| Crystal | Symmetry | Theory | Remark | E_f [eV per atom] |
|---|---|---|---|---|
| SnNi4Lu | Cmmm | WC | - | -0.33 |
| GaInPAs | P2221 | HSE06 | - | -0.39 |
| Ca4SiGe | R-3m | LAK | doubtful: it includes the strain energy of another functional's geometry | -0.53 |
| RhNaTe2 | R-3m | RPA@r2SCAN | - | -0.66 |
| BSi2Bi | I-42d | r2SCAN | - | 0.30 |
| CoMn3B2 | Fmm2 | r2SCAN | - | -0.25 |
| Cu2SO | Fmmm | r2SCAN+D4 | - | -0.38 |
| Ga3AlP2Bi2 | R3m | LDA | - | -0.10 |